Calculated properties

Formula	Space group	System	Functional	Remark	Relative total energy (Fdd2 phase taken as zero) [meV per atom]
Cs2Se	Pnma	started as Pnma	WC	doubtful: it includes the strain energy of another functional's geometry	-63.20